crystal & space group & case & functional & density of states within about 0.4 eV of the Fermi level [states/eV per atom] \\
\hline
hexagonal LaIr & P6_3/mmc, #194 & Sr_La, 1-in-16 replacement & HSE06 & 0.304 \\